{"compound": "RbCuPb2Cl6", "space_group": "P4/mmm, no. 123", "method": "DFT (LDA)", "ρ [g cm⁻³]": 4.161, "⟨dNN⟩ [Å]": 2.872, "lattice constant a [Å]": 5.228, "unit-cell edge length c [Å]": 11.33, "⟨dNN⟩ (Cu site, 12-fold coordination) [Å]": 3.355}